Computed values

r²SCAN+rVV10 predicts that RaAs₃ in C2/m has a Ra 6d PDOS at E_F (states/eV/Ra atom) of 0.025, an As 4s PDOS at E_F (states/eV/As atom) of 0.005 and an As 4p PDOS at E_F (states/eV/As atom) of 0.035.

r²SCAN+U predicts that Ba₈Mn₈O₂₁ in Pm has an average Bader charge of Ba of 1.58 e, an average Bader charge of Mn of 1.76 e and an average Bader charge of O of -1.27 e.